Calculated properties

formula	symmetry	system	theory	remark	result
hexagonal boron nitride	-	Mg(B), using elemental reference phases for the atomic chemical potentials	r²SCAN+rVV10 with HSE06 band edges	not converged with the cell's size; not checked against measurements	energy of defect formation with the Fermi level at the gap centre 5.09 eV; thermodynamically stable charge state at E_F = E_VBM + E_g/2 -1 e
Ge–H bond cleavage in the germanium cluster model GeH(GeH3)2-H by OH⁻ in aqueous solution	-	1 M etchant, 2 more waters treated explicitly, direct channel with no intermediate adduct, distinct from the lowest-lying path found	ωB97M-V/C-PCM//B3LYP-D4	this method missed its lab check; ωB97M-V's barriers for Ge and SiGe are far above those from measured etch rates	overall free-energy barrier ΔG‡ (25 °C, largest climb from the reactants or any earlier minimum) 114.8 kJ mol⁻¹
IrF2 adsorbed on the Ir(111) surface	-	-	rev-vdW-DF2	-	q_ads (Bader) -0.25 e; ΔWF on adsorption, 1.03 nm² per adsorbate 0.92 eV; highest adsorbate normal-mode frequency (harmonic approximation) 588 1/cm
gas-phase dissociative ionization e⁻ + GeF4(PMe3) → GeF4 + PMe3⁺ + 2 e⁻	-	-	B2GP-PLYP-D3(BJ)//ωB97X-D3(BJ)	not checked against measurements	minimum energy thermochemically required for the reaction at 0 K 8.56 eV
wurtzite AlN	P63mc	W on Al's site, with the pure elements as reservoirs	hybrid DFT (HSE06)	a hybrid suits this metal reservoir poorly; not checked against measurements	energy of defect formation with the Fermi level at the gap centre 5.30 eV; thermodynamically stable charge state at E_F = E_VBM + E_g/2 1 e; defect formation energy of the +3 charge state for E_F at the valence band edge -1.41 eV; defect formation energy of the +2 charge state for E_F at the valence band edge 0.25 eV; defect formation energy of the +1 charge state for E_F at the valence band edge 2.50 eV; defect formation energy of the 0 charge state for E_F at the valence band edge 6.57 eV
gas-phase ligand-exchange reaction HfF4 + Al(C2H5)3 → Hf(C2H5)F3 + Al(C2H5)2F	-	-	transition-state theory with Eckart tunneling on ωB97M-V//ωB97X-D3(BJ)	not checked against measurements; one step's saddle wasn't found in DFT; overstated, as the saddle lies below the reactants; the pair may be trapped as a complex	common logarithm of the limiting high-pressure reaction probability per collision at 100 °C -0.3; common logarithm of the limiting high-pressure reaction probability per collision at 200 °C -0.3; common logarithm of the limiting high-pressure reaction probability per collision at 300 °C -0.8; common logarithm of the limiting high-pressure reaction probability per collision at 400 °C -1.4
clean C54-TiSi2(001) surface	-	reaction MoO2Cl2 → MoOCl2* + O* at a full inhibitor layer of aniline (bound by aniline → C6H6N* + H*; 4.5 per nm²), A = 1.57 nm², P = 10 Pa	transition-state theory on r²SCAN+rVV10	not checked against measurements; from a constrained structure, not a true saddle; the slab has a lower form; the top may be a constrained point on the way into the layer; with estimated vibrations	log10 of the first-order pre-exponential factor for reaction of the adsorbed species in s⁻¹ at 400 °C 12.1; base-10 logarithm of the unimolecular rate constant from the adsorbed state in s⁻¹ at 400 °C 3.5
Si (elemental silicon)	-	B(Si)–Au(Si) center, charge +1, spin 1/2, about C3v symmetry, nucleus: B with 3 Si at 2.06 Å and 1 Au at 2.23 Å, part of the defect and with the most spin	hybrid DFT (HSE06)	sensitive to the k-mesh; in a test radical the isotropic part was over 25% off the all-electron value	smallest-magnitude ¹¹B A-tensor principal component 6.45 MHz; ¹¹B principal hyperfine component A_2 (intermediate in magnitude) 6.45 MHz; ¹¹B hyperfine tensor eigenvalue of largest magnitude 59.0 MHz; core polarisation term of the ¹¹B isotropic HFCC -24.5 MHz
SiO2 on Si0.75Ge0.25(001) strained to Si	-	O atom (bonded to 2 Si at 1.63 to 1.65 Å with an angle of 132°; 3.3 Å from the defect's centre; 1.8 Å into the amorphous SiO2 from the interface) at an O vacancy (charge 0; 0.3 Å into the Si0.75Ge0.25 from the interface) in a stack	PBEsol ΔSCF on HSE06 geometries	atoms' shifts narrowly missed their lab check; one small model of the interface; the alloy is an ordered stand-in	XPS binding-energy shift of O 1s from the same atom's defect-free value 0.03 eV; initial-state contribution to the O 1s core-level shift relative to the same atom without the defect 0.06 eV; final-state (screening) contribution to the O 1s binding energy shift relative to the same atom in the defect-free structure -0.03 eV
gas-phase reaction Sn(iPr)(NMe2)3 + NH3 → Sn(NH2)(NMe2)3 + C3H8	-	-	transition-state theory on CCSD(T)//PBE0-D3(BJ)	not checked against measurements; the barrier from the reactants' complex may be much higher	log10 of the rate per molecule in s⁻¹ at a co-reactant partial pressure of 100 Pa and 200 °C -17.1; log10 of the rate per molecule in s⁻¹ at a co-reactant partial pressure of 100 Pa and 300 °C -13.6; log10 of the rate per molecule in s⁻¹ at a co-reactant partial pressure of 100 Pa and 400 °C -11.1
the reaction RhH(PF3)2* → RhH(PF3)* + PF3* on Rh(111)	-	-	rev-vdW-DF2	this method puts whole depositions too far uphill; a bond is so stretched that an adsorbate may be little more than its pieces; a ligand is bound by another atom than usual	reaction energy with each species adsorbed separately -0.18 eV
the gas-phase reaction AlH2Cp → AlHCp + H	-	-	PBE0-D3(BJ)	not checked against measurements	molar enthalpy of reaction at 298 K 312.6 kJ mol⁻¹; ΔS_rxn (298 K, 1 bar) 113 J/(mol K)
pyridine adsorbed on bare RuAl(110)	-	adsorbed without dissociation, 1.00/nm²	vdW-DF2	the same calculation in r2SCAN+rVV10 missed its lab check	energy of adsorption, negative when adsorption is favorable -0.46 eV
wurtzite Al0.75Sc0.25N with 2.08% Ca and 2.08% Zr on the cation sublattice	-	stress-free, single Al34Sc12ZrCaN48 special quasirandom structure, lowest-barrier path found without constraints for polarization reversal in 48 formula units	DFT (PBEsol)	not checked against measurements	polarisation switching barrier 68.5 meV per formula unit
BH(NH2) + H⁺ dissociation channel of isolated BH2(NH2)⁺	-	-	ωB97M-V//ωB97X-D3(BJ)	not checked against measurements	reaction energy for dissociation at 0 K 7.59 eV
anatase polymorph of TiO2 with 1 Zn and 2 Sb incorporated substitutionally at Ti sites for every 8 formula units	-	energetically most favorable arrangement found, stress-free cell (P2), referred to ideal anatase axes with a ≤ b, mechanically clamped single-domain response at 0 K	DFT (PBEsol)	the same calculation in r2SCAN+rVV10 missed its lab check	isotropic average of the static dielectric tensor 28.5; static k-value in the a direction 32.9; total (electronic + ionic) dielectric constant along b 32.9; static dielectric constant along c 19.6